Simulation summary

- Y6Si2Te3Se (C2/m): r²SCAN+rVV10 cell volume per atom 26.9 Å^3/atom
- Ca8PtZn2 (C2/m): r²SCAN Im ε_inter at ħω = 3 eV 4.5, Im ε_inter at ħω = 5 eV 3.2
- RbV2SbO8 (Pnma): r²SCAN with spin–orbit coupling band gap Eg including spin-orbit coupling (r2SCAN) 3.42 eV
- PbYInBr6 (lead yttrium indium bromide) (P-31c): r²SCAN+rVV10 cell volume per atom 36.6 Å^3/atom